First-principles data

[r²SCAN] Cd5SnS5Te (space group P3m1): average volume per atom = 22 A^3/atom
[HSE] Zr2Ni2Sn (space group No. 65) (remark: without LO-TO splitting): ω_max(Γ) = 251 cm^-1